First-principles data

cubic Au3NbTe4 (P-43m) by r2SCAN => magnetic moment per atom 0.00 μ_B/atom
monoclinic K3Be2F7 (C2) by r²SCAN+rVV10 => magnetic moment per atom 0.00 μ_B/atom
rhombohedral PtGeS (R3m) by r2SCAN => magnetic moment per atom 0.00 μ_B/atom
LiPbSn2 (P4/mmm) by r2SCAN => magnetic moment per atom 0.00 μ_B/atom
cubic Li3Sn (Fm-3m) by r2SCAN => magnetic moment per atom 0.00 μ_B/atom
tetragonal Sr2CuNS (P4/mmm) by r2SCAN => magnetic moment per atom 0.00 μ_B/atom
orthorhombic Nb3O7F (Cmmm) by r2SCAN => magnetic moment per atom 0.00 μ_B/atom
tetragonal BaAg6As2 (P4/mmm) by r2SCAN => magnetic moment per atom 0.00 μ_B/atom
hexagonal Cs2Mo3P3 (P-6m2) by r²SCAN+rVV10 => magnetic moment per atom 0.00 μ_B/atom
cubic Li2IrAl (Fm-3m) by PBE => magnetic moment per atom 0.00 μ_B/atom
YTi3B2 (P6/mmm) by PBEsol (remark: the magnetic order is undecided) => magnetic moment per atom 0.08 μ_B/atom
V2BeC2 (P-3m1) by r2SCAN => magnetic moment per atom 0.00 μ_B/atom
trigonal LaAcI2 (P-3m1) by r²SCAN+rVV10 => magnetic moment per atom 0.00 μ_B/atom
monoclinic PtSnO4 (P2/m) by r2SCAN => magnetic moment per atom 0.00 μ_B/atom
BeW2O7 (Pnn2) by PBE => magnetic moment per atom 0.00 μ_B/atom
cubic Li2InAs (Fm-3m) by r²SCAN+rVV10 => magnetic moment per atom 0.00 μ_B/atom
tetragonal CaTcSi (P4/nmm) by r²SCAN+rVV10 (remark: the magnetic order is undecided) => magnetic moment per atom 0.00 μ_B/atom
tetragonal Pb2C (P42/mnm) by rev-vdW-DF2 => magnetic moment per atom 0.00 μ_B/atom
rhombohedral Ca2Pd3Ge (R-3m) by r2SCAN => magnetic moment per atom 0.00 μ_B/atom
cubic La3Ge (Pm-3m) by r2SCAN => magnetic moment per atom 0.00 μ_B/atom
trigonal WB2Se3S (P3m1) by r²SCAN+rVV10 => magnetic moment per atom 0.00 μ_B/atom
hexagonal InTaS2 (P63/mmc) by vdW-DF-cx => magnetic moment per atom 0.00 μ_B/atom
trigonal CuAl2Se3Br2 (P-3m1) by r²SCAN+D4 => magnetic moment per atom 0.00 μ_B/atom
VMoB2 (Amm2) by r2SCAN => magnetic moment per atom 0.00 μ_B/atom
trigonal Pt2ScTe6 (P-3m1) by rev-vdW-DF2 => magnetic moment per atom 0.00 μ_B/atom
tetragonal Li2GeSi (P4/mmm) by PBE => magnetic moment per atom 0.00 μ_B/atom
tetragonal Cs3H(SH)2 (P4/mmm) by r²SCAN+rVV10 => magnetic moment per atom 0.00 μ_B/atom
Cs2Se3 (Imm2) by r²SCAN+rVV10 => magnetic moment per atom 0.00 μ_B/atom
tetragonal CdZnTe2 (P-4m2) by r²SCAN+rVV10 => magnetic moment per atom 0.00 μ_B/atom
tetragonal La2SnSbTe2 (P-4m2) by r2SCAN => magnetic moment per atom 0.00 μ_B/atom
orthorhombic BaHgSe2 (Pnma) by r²SCAN+rVV10 => magnetic moment per atom 0.00 μ_B/atom
tetragonal LiTiSi (P4/nmm) by r2SCAN => magnetic moment per atom 0.00 μ_B/atom